DFT results

Formula, Case, Theory, Harmonic frequency [1/cm]
otherwise clean Si(001)-(2×1) surface, "band of the Si-Cl stretch of Cl bonded to Si (mixed with the motion of the slab's own bonds; one mode per cell) at the reacting site before the step Cl* + H* → HCl(g) (at the two atoms of one dimer (Si-Cl and Ge-H)), simulation cell of 2.4 nm²", rev-vdW-DF2, 492